Q: What does WC give for TiNbO4 (I-4m2, #119)?
A: The calculated VBM–CBM gap is 0.0 eV.